## antiperovskite Mn3NiN, neutral N vacancy defect (Vac_{N}), N-rich limit
r2SCAN meta-GGA results
formation energy E_f: 1.5 eV

## orthorhombic Cr2Mo3O12, neutral Mo vacancy defect (Vac_{Mo}), Mo-rich limit
r2SCAN+U results
formation energy E_f: 10.8 eV

## ordered Cd0.5Zn0.5Se in P-4m2, No. 115, neutral Se vacancy defect (Vac_{Se}), Se-rich limit
HSE06 hybrid DFT results
formation energy E_f: 3.0 eV

## FeNb4Se8 in P63/mmc, No. 194, neutral Se vacancy defect (Vac_{Se}), Se-rich limit
r2SCAN+rVV10 results
formation energy E_f: 3.3 eV

## Co2O(PO4) in I41/amd, No. 141, neutral O vacancy defect (Vac_{O}), O-rich limit
r2SCAN meta-GGA results
formation energy E_f: 2.1 eV

## manganostibite (Mn7SbO8(AsO4)), neutral O vacancy defect (Vac_{O}), O-rich limit
r2SCAN+U results
formation energy E_f: 2.9 eV

## Mg3Ga2Se6 in P1, No. 1, neutral Mg vacancy defect (Vac_{Mg}), Mg-rich limit
r2SCAN+rVV10 results
formation energy E_f: 3.8 eV

## InSb3Se6 in P21/m, No. 11, neutral In vacancy defect (Vac_{In}), In-rich limit
r2SCAN meta-GGA results
formation energy E_f: 2.9 eV

## Mg2Cd2Te3Se in C2, No. 5, neutral Se vacancy defect (Vac_{Se}), Se-rich limit
r2SCAN+rVV10 results
formation energy E_f: 3.6 eV

## alpha-Gd2Mo3O12, neutral O vacancy defect (Vac_{O}), O-rich limit
r2SCAN+U results
formation energy E_f: 3.6 eV

## NaNb2O4 in Pbcm, No. 57, neutral O vacancy defect (Vac_{O}), O-rich limit
r2SCAN meta-GGA results
formation energy E_f: 5.3 eV

## Ni2FeO4 in Fd-3m, No. 227, neutral O vacancy defect (Vac_{O}), O-rich limit
r2SCAN meta-GGA results
formation energy E_f: 3.1 eV

## CdIn2Ga2P4Se in R3m, neutral Se vacancy, Se-rich
r2SCAN+rVV10 results
formation energy E_f: 2.3 eV

## La2FeGaO6 in P21/c, No. 14, neutral O vacancy defect (Vac_{O}), O-rich limit
r2SCAN+U results
formation energy E_f: 4.9 eV

## Pt2CuIn in P4/mmm, No. 123, neutral Cu vacancy defect (Vac_{Cu}), Cu-rich limit
r2SCAN meta-GGA results
formation energy E_f: 0.9 eV

## ZnBe2Te3 in Cc, No. 9, neutral Te vacancy defect (Vac_{Te}), Te-rich limit
r2SCAN+rVV10 results
formation energy E_f: 3.5 eV